Calculated properties

| Formula | Case | Theory | Remark | Result |
|---|---|---|---|---|
| aqueous oxidation of the Si-Sb bond of SiH2(OH)-SbH2 (a cluster model of antimony-doped silicon) by peracetic acid | 3 extra explicit H2O, [etchant] = 1 M, multistep oxidation pathway | ωB97M-V/SMD//B3LYP-D4 | this method missed its lab check | Gibbs energy of the intermediate relative to the separated reactants (adduct, 25 °C) 80.7 kJ/mol; Gibbs energy of the second transition state relative to the separated reactants (Sb-O forms, Si-Sb breaks, O-O breaks and 2 H transfers, 25 °C) 86.2 kJ/mol |
| aqueous VO(OH)2-OVO(OH)2 + HF + H3O⁺ reaction (V–O cleavage, V2O5 cluster model) | route starting with metal binding of the new group, in 1 M pre-associated etchant with 3 extra explicit solvent waters | LC-ωPBE-D3(BJ)/SMD//B3LYP-D4 | this method missed its lab check; includes the metal's uptake of water; the metal may hold too few waters; forms with a further bridge, which can be much lower, were left out | Gibbs energy of the intermediate relative to the separated reactants (with the bond whole and a new group other than water on the metal, 25 °C) 11.7 kJ/mol |